First-principles data

SrRhAsF (space group P4/nmm) was studied in DFT-r2SCAN, where its 4d-projected electron count per Rh site in the occupied bands equals 8.2, its mean energy of the filled rhodium 4d states measured from the Fermi level equals -3.32 eV, its 4s-projected electron count per As site in the occupied bands equals 1.7, its mean energy of the filled arsenic 4s states measured from the Fermi level equals -12.14 eV, its 4p-projected electron count per As site in the occupied bands equals 3.8 and its mean energy of the filled arsenic 4p states measured from the Fermi level equals -4.22 eV.

La3Zn2Si2 (space group C2/m) was studied in DFT-r2SCAN, where its 3p-projected electron count per Si site in the occupied bands equals 3.0 and its mean energy of the filled silicon 3p states measured from the Fermi level equals -2.32 eV.

Within DFT-r2SCAN, CaMg5Zn2 (space group Immm) is found to have a 3d-projected electron count per Zn site in the occupied bands of 10 and a mean energy of the filled zinc 3d states measured from the Fermi level of -7.38 eV.

Within r2SCAN+rVV10, C32H40N2O4 (space group P1) is found to have a 2p-projected electron count per C site in the occupied bands of 2.9, a band center ε_2p − E_VBM of occupied C states of -4.47 eV, a 1s-projected electron count per H site in the occupied bands of 0.7, a band center ε_1s − E_VBM of occupied H states of -5.07 eV, a 2p-projected electron count per O site in the occupied bands of 4.7 and a band center ε_2p − E_VBM of occupied O states of -4.30 eV.

Ba6Bi2PN (space group P21/c) was studied in r2SCAN+rVV10, where its 3p-projected electron count per P site in the occupied bands equals 4.9, its band center ε_3p − E_VBM of occupied P states equals -0.92 eV, its 2p-projected electron count per N site in the occupied bands equals 4.8 and its band center ε_2p − E_VBM of occupied N states equals -0.94 eV.

C30H22N8O2 (space group P-1) was studied in r2SCAN+rVV10, where its 2p-projected electron count per C site in the occupied bands equals 2.7, its band center ε_2p − E_VBM of occupied C states equals -4.97 eV, its 1s-projected electron count per H site in the occupied bands equals 0.6, its band center ε_1s − E_VBM of occupied H states equals -5.77 eV, its 2p-projected electron count per O site in the occupied bands equals 5.1 and its band center ε_2p − E_VBM of occupied O states equals -2.98 eV.

Within DFT-r2SCAN, Mg4NiCu2 (space group R-3m) is found to have a 3d-projected electron count per Ni site in the occupied bands of 9.1, a mean energy of the filled nickel 3d states measured from the Fermi level of -1.45 eV, a 3d-projected electron count per Cu site in the occupied bands of 9.9 and a mean energy of the filled copper 3d states measured from the Fermi level of -3.19 eV.

Within r2SCAN+rVV10, LaYAs (space group I4/mmm) is found to have a 5d-projected electron count per La site in the occupied bands of 2.5, a mean energy of the filled lanthanum 5d states measured from the Fermi level of -1.85 eV, a 4f-projected electron count per La site in the occupied bands of 0.2, a mean energy of the filled lanthanum 4f states measured from the Fermi level of -1.25 eV, a 4d-projected electron count per Y site in the occupied bands of 2.0 and a 4s-projected electron count per As site in the occupied bands of 1.5.

Within r2SCAN+U, Ti15NbO32 (space group P-4m2) is found to have a 3d-projected electron count per Ti site in the occupied bands of 1.9, a mean energy of the filled titanium 3d states measured from the Fermi level of -6.29 eV, a 4d-projected electron count per Nb site in the occupied bands of 2.5, a mean energy of the filled niobium 4d states measured from the Fermi level of -7.15 eV, a 2p-projected electron count per O site in the occupied bands of 4.9 and a mean energy of the filled oxygen 2p states measured from the Fermi level of -5.50 eV.

La6AsP3S2 (space group C2/m) was studied in r2SCAN+rVV10, where its 5d-projected electron count per La site in the occupied bands equals 1.9, its 4f-projected electron count per La site in the occupied bands equals 0.2, its mean energy of the filled lanthanum 4f states measured from the Fermi level equals -2.30 eV, its 4s-projected electron count per As site in the occupied bands equals 1.5, its mean energy of the filled arsenic 4s states measured from the Fermi level equals -10.29 eV and its 4p-projected electron count per As site in the occupied bands equals 3.8.

Within DFT-r2SCAN, Sr2AgAu6Ga (space group C2/m) is found to have a 4d-projected electron count per Ag site in the occupied bands of 9.9, a mean energy of the filled silver 4d states measured from the Fermi level of -4.85 eV, a 5d-projected electron count per Au site in the occupied bands of 9.8, a mean energy of the filled gold 5d states measured from the Fermi level of -4.63 eV, a 4s-projected electron count per Ga site in the occupied bands of 1.5 and a mean energy of the filled gallium 4s states measured from the Fermi level of -6.87 eV.

RbPbMn2Cl8 (space group P-3) was studied in r2SCAN+U+rVV10, where its 4p-projected electron count per Rb site in the occupied bands equals 6.0, its band center ε_4p − E_VBM of occupied Rb states equals -9.25 eV, its 6s-projected electron count per Pb site in the occupied bands equals 1.8, its band center ε_6s − E_VBM of occupied Pb states equals -6.50 eV, its 6p-projected electron count per Pb site in the occupied bands equals 1.4 and its 3d-projected electron count per Mn site in the occupied bands equals 5.2.

BaRuGa3 (space group Pm-3m) was studied in DFT-r2SCAN, where its 4p-projected electron count per Ga site in the occupied bands equals 2.1 and its mean energy of the filled gallium 4p states measured from the Fermi level equals -2.94 eV.

Within DFT-r2SCAN, Y3Rh2Ag (space group P4/mmm) is found to have a 4d-projected electron count per Y site in the occupied bands of 2.0, a mean energy of the filled yttrium 4d states measured from the Fermi level of -2.33 eV, a 4d-projected electron count per Rh site in the occupied bands of 8.4, a mean energy of the filled rhodium 4d states measured from the Fermi level of -2.51 eV, a 4d-projected electron count per Ag site in the occupied bands of 9.7 and a mean energy of the filled silver 4d states measured from the Fermi level of -5.26 eV.

WFeRh2 (space group I4/mmm) was studied in DFT-r2SCAN, where its 5d-projected electron count per W site in the occupied bands equals 4.8, its mean energy of the filled tungsten 5d states measured from the Fermi level equals -3.22 eV, its 3d-projected electron count per Fe site in the occupied bands equals 6.6, its mean energy of the filled iron 3d states measured from the Fermi level equals -3.02 eV, its 4d-projected electron count per Rh site in the occupied bands equals 8.2 and its mean energy of the filled rhodium 4d states measured from the Fermi level equals -3.23 eV.

Within DFT-r2SCAN, Ta3Rh4Cu (space group Pmma) is found to have a 5d-projected electron count per Ta site in the occupied bands of 3.9, a mean energy of the filled tantalum 5d states measured from the Fermi level of -2.96 eV, a 4d-projected electron count per Rh site in the occupied bands of 8.3, a mean energy of the filled rhodium 4d states measured from the Fermi level of -3.14 eV, a 3d-projected electron count per Cu site in the occupied bands of 9.7 and a mean energy of the filled copper 3d states measured from the Fermi level of -3.01 eV.

Within DFT-r2SCAN, WMnP2 (space group P63/mmc) is found to have a 5d-projected electron count per W site in the occupied bands of 5.2, a mean energy of the filled tungsten 5d states measured from the Fermi level of -3.62 eV, a 3d-projected electron count per Mn site in the occupied bands of 5.8, a mean energy of the filled manganese 3d states measured from the Fermi level of -2.79 eV, a 3p-projected electron count per P site in the occupied bands of 3.7 and a mean energy of the filled phosphorus 3p states measured from the Fermi level of -4.80 eV.

Rb3Mg2SnF9 (space group P-3m1) was studied in DFT-r2SCAN, where its 4p-projected electron count per Rb site in the occupied bands equals 6.0, its band center ε_4p − E_VBM of occupied Rb states equals -9.58 eV, its 5s-projected electron count per Sn site in the occupied bands equals 1.8, its band center ε_5s − E_VBM of occupied Sn states equals -3.20 eV, its 5p-projected electron count per Sn site in the occupied bands equals 0.7 and its band center ε_5p − E_VBM of occupied Sn states equals -4.95 eV.

Within r2SCAN+rVV10, C3H5F6FeN4O3P (space group P-1) is found to have a 2p-projected electron count per O site in the occupied bands of 3.8, a band center ε_2p − E_VBM of occupied O states of -6.27 eV, a 2p-projected electron count per N site in the occupied bands of 3.0, a band center ε_2p − E_VBM of occupied N states of -5.82 eV, a 1s-projected electron count per H site in the occupied bands of 0.7 and a band center ε_1s − E_VBM of occupied H states of -4.45 eV.

Within DFT-r2SCAN, La2NiCu2 (space group C2/m) is found to have a 5d-projected electron count per La site in the occupied bands of 2.4, a mean energy of the filled lanthanum 5d states measured from the Fermi level of -2.08 eV, a 4f-projected electron count per La site in the occupied bands of 0.2, a mean energy of the filled lanthanum 4f states measured from the Fermi level of -1.80 eV, a 3d-projected electron count per Ni site in the occupied bands of 8.9 and a mean energy of the filled nickel 3d states measured from the Fermi level of -1.75 eV.

C7H6Cl3NO (space group P212121) was studied in r2SCAN+rVV10, where its 2p-projected electron count per C site in the occupied bands equals 2.7, its band center ε_2p − E_VBM of occupied C states equals -4.97 eV, its 1s-projected electron count per H site in the occupied bands equals 0.7, its band center ε_1s − E_VBM of occupied H states equals -5.44 eV, its 2p-projected electron count per O site in the occupied bands equals 4.6 and its band center ε_2p − E_VBM of occupied O states equals -3.50 eV.

Within DFT-r2SCAN, La3NbO4Se2F2 (space group Pnma) is found to have a 2p-projected electron count per O site in the occupied bands of 4.8, a band center ε_2p − E_VBM of occupied O states of -3.79 eV, a 4p-projected electron count per Se site in the occupied bands of 4.6, a band center ε_4p − E_VBM of occupied Se states of -1.19 eV, a 2p-projected electron count per F site in the occupied bands of 5.5 and a band center ε_2p − E_VBM of occupied F states of -5.50 eV.

Within DFT-r2SCAN, KNa3Cu2As2 (space group Pm) is found to have a 3p-projected electron count per K site in the occupied bands of 6.0, a band center ε_3p − E_VBM of occupied K states of -14.40 eV, a 3d-projected electron count per Cu site in the occupied bands of 9.8, a band center ε_3d − E_VBM of occupied Cu states of -2.22 eV, a 4s-projected electron count per As site in the occupied bands of 1.7 and a band center ε_4s − E_VBM of occupied As states of -10.14 eV.

Within DFT-r2SCAN, ScNi4In (space group F-43m) is found to have a 5p-projected electron count per In site in the occupied bands of 2.5 and a mean energy of the filled indium 5p states measured from the Fermi level of -3.87 eV.

NaTiSbO5 (space group C2/c) was studied in DFT-r2SCAN, where its 2p-projected electron count per O site in the occupied bands equals 5.0 and its band center ε_2p − E_VBM of occupied O states equals -2.03 eV.

TaNi2Se2S (space group P21/m) was studied in r2SCAN+rVV10, where its 3p-projected electron count per S site in the occupied bands equals 4.5 and its mean energy of the filled sulfur 3p states measured from the Fermi level equals -4.43 eV.

ZnNiF6 (space group R-3) was studied in r2SCAN+U, where its 3d-projected electron count per Zn site in the occupied bands equals 9.9, its band center ε_3d − E_VBM of occupied Zn states equals -2.73 eV, its 3d-projected electron count per Ni site in the occupied bands equals 7.7, its band center ε_3d − E_VBM of occupied Ni states equals -3.65 eV, its 2p-projected electron count per F site in the occupied bands equals 5.6 and its band center ε_2p − E_VBM of occupied F states equals -2.11 eV.

Within DFT-r2SCAN, LaCu11Ga (space group C2/m) is found to have a 4s-projected electron count per Ga site in the occupied bands of 1.3, a mean energy of the filled gallium 4s states measured from the Fermi level of -7.35 eV, a 4p-projected electron count per Ga site in the occupied bands of 2.9 and a mean energy of the filled gallium 4p states measured from the Fermi level of -3.59 eV.

CaLa2HfAs4 (space group P2/m) was studied in r2SCAN+rVV10, where its 4p-projected electron count per As site in the occupied bands equals 4.0 and its mean energy of the filled arsenic 4p states measured from the Fermi level equals -1.99 eV.

Within r2SCAN+U, K2MoO2(PO4) (space group Fmm2) is found to have a 2p-projected electron count per O site in the occupied bands of 4.9 and a band center ε_2p − E_VBM of occupied O states of -3.60 eV.

Within DFT-r2SCAN, Sr6MnN5 (space group P63/mcm) is found to have a 3d-projected electron count per Mn site in the occupied bands of 5.4, a band center ε_3d − E_VBM of occupied Mn states of -2.43 eV, a 2p-projected electron count per N site in the occupied bands of 4.7 and a band center ε_2p − E_VBM of occupied N states of -1.95 eV.

Within r2SCAN+rVV10, Tl2AgSn3S8 (space group R3m) is found to have a 6s-projected electron count per Tl site in the occupied bands of 1.9, a mean energy of the filled thallium 6s states measured from the Fermi level of -4.73 eV, a 6p-projected electron count per Tl site in the occupied bands of 0.8, a 4d-projected electron count per Ag site in the occupied bands of 9.6, a mean energy of the filled silver 4d states measured from the Fermi level of -4.05 eV and a 5s-projected electron count per Sn site in the occupied bands of 1.2.